Crystal & Space group & System & experiment & Method & Remark & Electron affinity [eV] \\
\hline
AlAs & - & (110) film, about 12 Å thick, with P for the outermost As & - & DFT-r2SCAN & - & 4.26 \\
Hg & - & (001) film, about 8 Å thick & - & WC & - & 4.04 \\
(010) Sc$_4$AlInN$_6$ surface & #12 & 14.0-Å-thick slab & - & DFT (LDA) & - & 3.25 \\
Li2TaNbO6 & R-3 & (11-20) surface, 10.4 Å film & - & DFT-PBE & doubtful: the cells may differ in a second way, such as a distortion that only some of them made, so their differences needn't come from the stated change & 3.59 \\
(112̄0) AsBrCd₂ surface & P3m1 & 8.3-Å-thick slab & - & DFT-PBEsol & - & 4.55 \\
BaSrHfZrO6 & I-4 & (100) surface, 8.8 Å film & - & DFT-PBEsol & - & 2.22 \\
(10-11) ilmenite-type MgGeO$_3$ surface & #148 & 8.2-Å-thick slab & - & DFT-PBEsol & - & 3.57 \\
(100) t-HfO$_2$ surface & - & 3.6-Å-thick slab & HfO2 (phase not stated): electron affinity 2.5 eV & DFT-PBEsol & - & 2.34 \\
Hf3S4Se2 & C2/m & sheet, 2 layers & - & PBE0@PBE & - & 4.49 \\
(0001) beta-Sn$_3$N$_4$ surface & - & 8.6-Å-thick slab & - & DFT (LDA) & - & 6.02 \\
(11-20) CdSnMoO$_6$ surface & #149 & 5.3-Å-thick slab & - & DFT-PBE & - & 5.03 \\
(10-10) Ga$_3$PAs$_2$ surface & #186 & 10.2-Å-thick slab & - & RPBE & - & 3.57 \\
(11-20) B$_2$PSb surface & #156 & 6.9-Å-thick slab & - & DFT-r2SCAN & - & 4.27 \\
beta-GaS & #194 & sheet, 2 monolayers & - & HSE06@PBE & - & 3.59 \\
Hf$_3$Se$_5$S & - & Te on the S site (Te$_\text{S}$) in a sheet, substituted fraction x = 1/4 & - & DFT-HSE06 & - & 4.80 \\
(10-10) wurtzite GaAs surface & #186 & 3.4-Å-thick slab & GaAs (cubic, F-43m): electron affinity 4.07 eV & DFT-PBEsol & - & 3.38 \\
BiSbSe$_2$Te & #160 & sheet, thickness 1 layer & - & r2SCAN+D3(BJ) & - & 4.63 \\
GeBiSbTe4 & R3m & sheet, 1 layer & - & r2SCAN+rVV10 & doubtful & 4.21 \\
InGaSe2 & P63mc & sheet, 1 layer & - & HSEsol & doubtful & 4.01 \\
(110) chalcopyrite AgInS$_2$ surface & #122 & 8.4-Å-thick slab & - & HSE06@PBE & - & 4.51 \\
PbSnO$_2$ & #99 & sheet, thickness 1 layer & - & DFT-r2SCAN & doubtful & 3.07 \\
(11-20) InGaPSb surface & #160 & 4.3-Å-thick slab & - & DFT-PBE & - & 3.66 \\
(11-20) In$_2$GaSbAs$_2$ surface & #156 & 6.5-Å-thick slab & - & PW91 & - & 4.43 \\
(010) monoclinic LaNbO$_4$ surface & - & 11.4-Å-thick slab & - & DFT-PBE & - & 3.07 \\